Q: What does HSE06-D3(BJ)//r2SCAN+rVV10 give for the etch step (*O)2SiF2 + H2O(g) → (*O)SiF2(OH) + *OH (H2O breaking the Si-O back bond; once the site has reacted with 1 HF) on amorphous SiO2 with 1.4 free OH per nm² (at the Si that starts bonded to F at 1.58, F at 1.58, O at 1.59 and O at 1.61 Å, whose 1.61 Å bond breaks, 1.45 nm² cell) (remark: r2SCAN+rVV10 missed its lab check on barriers; one patch of a glass that a learned potential made; one site of one small amorphous model; the surface is metastable, as it has a lower form)?
A: The intrinsic activation barrier (referenced to the adsorbed reactants) is 1.25 eV, the transition state energy E_TS referenced to the free reactants is 0.84 eV, the reverse activation barrier is 1.65 eV and the largest energy rise from any state to a later one on the reaction profile (overall barrier) is 1.25 eV.